Computed values

Compound, Symmetry, System, Functional, Remark, Result
Ba2GaAsP, Pmmn, -, HSE06, doubtful: it includes the strain energy of another functional's geometry, formation enthalpy -0.97 eV atom⁻¹
SnGe5(100) surface, Cmc21, "12.3 Å film, hydrogen-capped", r2SCAN, -, ionization potential (IP) 4.46 eV